When Ag (phase not stated) is measured, the density is 10.5 g/cm³ (293 K, cubic). With DFT-r2SCAN, we obtain for Ag (silver) [No. 166] a unit cell dimension a of 2.887 Å, a c-axis length of 21.59 Å, a ρ$_{calc}$ of 10.34 g cm⁻³, an average nearest-neighbor distance of 2.887 Å and a minimum interatomic distance of 2.887 Å.
Calculations on the F$_{O}$ defect (4-fold site) in HfTiZr$_{2}$O$_{8}$ [No. 42] (1 in every 16 substituted) with DFT-r2SCAN yield a unit cell dimension a of 7.361 Å, a b-axis lattice constant of 6.930 Å, a c-axis length of 10.42 Å, a mean separation between the doped site and its nearest neighbour (NN) of 2.035 Å and a relative change in volume per atom of 0.519 %.
Calculations on In3GaAl2N6 [Cm] with DFT-PBEsol yield a unit cell dimension a of 17.26 Å, a b-axis lattice constant of 3.323 Å, a c-axis length of 5.465 Å, a ρ$_{calc}$ of 5.849 g cm⁻³, an average nearest-neighbor distance of 1.961 Å and a conventional unit cell angle β of 90.02 deg.
With DFT-PBEsol, we obtain for the As$_{Te}$ defect in K$_{4}$SnTe$_{4}$ [No. 215] (As doping level: 25%) a unit cell dimension a of 7.062 Å, a mean separation between the doped site and its nearest neighbour (NN) of 2.562 Å and a relative change in volume per atom of -3.178 %.
With DFT-PBE, we obtain for the Sb$_{Se}$ defect in RbLuSe$_{2}$ [No. 166] (1 in every 14 substituted) a unit cell dimension a of 4.181 Å, a c-axis length of 24.17 Å, a mean dopant-site bond length (CN = 3) of 3.052 Å and a relative change in volume per atom of 1.804 %.
With DFT-PBEsol, we obtain for the P$_{Ge}$ defect (site 1 of 7) in PbGe$_{7}$ [No. 156] (1 in every 28 substituted) a unit cell dimension a of 4.103 Å, a c-axis length of 13.60 Å, a mean dopant-site bond length (CN = 4) of 2.454 Å and a relative change in volume per atom of -0.249 %.
Calculations on P substituting for Se (next to 1 Pd and 2 Pt) in PtPdSe4 [P2/m] (1 in 16) with PBE+D3(BJ) yield a unit cell dimension a of 4.711 Å, a b-axis lattice constant of 3.752 Å, a c-axis length of 6.545 Å, a mean dopant-site bond length (CN = 3) of 2.461 Å and a relative change in volume per atom of -1.456 %.
Calculations on the O$_{F}$ defect in SrCa$_{3}$F$_{8}$ [No. 221] (O doping level: 12.5%) with DFT-r2SCAN yield a unit cell dimension a of 5.562 Å, a mean dopant-site bond length (CN = 10) of 2.640 Å and a relative change in volume per atom of 1.165 %.